{"formula": "Ti3VSe6", "sg": "R-3", "xc": "DFT-r2SCAN", "⟨q_Bader⟩(Ti) [e]": 1.63, "⟨q_Bader⟩(V) [e]": 1.25, "⟨q_Bader⟩(Se) [e]": -1.03}
{"formula": "tetragonal HfTaCu₂Ge₄", "sg": "P4mm, tetragonal", "xc": "DFT-r2SCAN", "⟨q_Bader⟩(Hf) [e]": 1.55, "⟨q_Bader⟩(Ta) [e]": 1.17, "⟨q_Bader⟩(Cu) [e]": -0.11, "⟨q_Bader⟩(Ge) [e]": -0.62}
{"formula": "monoclinic Cs₂Sn₃Se₇", "sg": "C2/c, monoclinic", "xc": "r²SCAN+rVV10", "⟨q_Bader⟩(Cs) [e]": 0.84, "⟨q_Bader⟩(Sn) [e]": 1.33, "⟨q_Bader⟩(Se) [e]": -0.81}
{"formula": "monoclinic V₃Al", "sg": "P2₁/m, monoclinic", "xc": "DFT-r2SCAN", "⟨q_Bader⟩(V) [e]": 0.09, "⟨q_Bader⟩(Al) [e]": -0.27}
{"formula": "WMo3Se2S6", "sg": "P3m1", "xc": "r²SCAN+rVV10", "⟨q_Bader⟩(W) [e]": 1.47, "⟨q_Bader⟩(Mo) [e]": 1.22, "⟨q_Bader⟩(Se) [e]": -0.50, "⟨q_Bader⟩(S) [e]": -0.69}
{"formula": "orthorhombic Hf₄AlC₂", "sg": "Cmcm, orthorhombic", "xc": "DFT-r2SCAN", "⟨q_Bader⟩(Hf) [e]": 1.46, "⟨q_Bader⟩(Al) [e]": -1.37, "⟨q_Bader⟩(C) [e]": -2.23}
{"formula": "orthorhombic MgFeO₃", "sg": "Pnma, orthorhombic", "xc": "r²SCAN+U", "⟨q_Bader⟩(Mg) [e]": 1.77, "⟨q_Bader⟩(Fe) [e]": 1.98, "⟨q_Bader⟩(O) [e]": -1.25}
{"formula": "hexagonal Sc₇Ni₃", "sg": "P6₃mc, hexagonal", "xc": "DFT-r2SCAN", "⟨q_Bader⟩(Sc) [e]": 1.11, "⟨q_Bader⟩(Ni) [e]": -2.58}
{"formula": "orthorhombic Na₂PdCl₅", "sg": "Cmcm, orthorhombic", "xc": "r²SCAN+rVV10", "⟨q_Bader⟩(Na) [e]": 0.88, "⟨q_Bader⟩(Pd) [e]": 0.92, "⟨q_Bader⟩(Cl) [e]": -0.54}
{"formula": "tetragonal Sr₃BiS₄", "sg": "I4/mmm, tetragonal", "xc": "r²SCAN+rVV10", "⟨q_Bader⟩(Sr) [e]": 1.53, "⟨q_Bader⟩(Bi) [e]": 0.82, "⟨q_Bader⟩(S) [e]": -1.35}
{"formula": "monoclinic NiIrAs₆", "sg": "C2/m, monoclinic", "xc": "DFT-r2SCAN", "⟨q_Bader⟩(Ni) [e]": 0.13, "⟨q_Bader⟩(Ir) [e]": -0.28, "⟨q_Bader⟩(As) [e]": 0.02}
{"formula": "monoclinic Y₆C₂PSe₃", "sg": "C2/m, monoclinic", "xc": "DFT-r2SCAN", "⟨q_Bader⟩(Y) [e]": 1.83, "⟨q_Bader⟩(C) [e]": -2.33, "⟨q_Bader⟩(P) [e]": -1.94, "⟨q_Bader⟩(Se) [e]": -1.45}